Computed values

We ran the study of a defect in HSE06 (with r²SCAN's lattice and size correction) on a Mo substitutional on Sn (MoSn) in cassiterite (tin dioxide) and found that its donor ionisation energy E_C − E_D calculated with HSE06 is 0.18 eV and its HSE06 trap depth of the deepest defect level, relative to the nearest band edge is 1.14 eV.
When Mo2O12Y5 in No. 12 is calculated with r2SCAN meta-GGA, the ρ is 5.50 g/cm³, the signed distance to the hull of all other phases (positive above) is -34 meV/atom and the cohesive energy (E_coh) is 6.82 eV/atom.
We ran r²SCAN+U ΔSCF, scaled to measurement on BaCdCl4 in No. 88 and found that its estimated lowest 4f→5d absorption energy of Ce³⁺ is 3.82 eV.
When 6H-IrO3Sr in No. 15 is calculated with DFT (PBEsol), the modulus of rigidity (G) is 49 GPa and the Young modulus is 133 GPa.